The band of the Si-P stretch of PH2 bonded to Si (mixed with the motion of the slab's own bonds; one mode per cell) at the reacting site after the step PH3(g) → PH2* + H* (at the two atoms of one dimer (bare Si and bare Si)) on adsorbate-free Si(001)-(2x1) (lateral cell size 2.4 nm²) was studied in r2SCAN+rVV10 (remark: the product may have lower forms), where its vibrational frequency in the harmonic approximation equals 465 1/cm.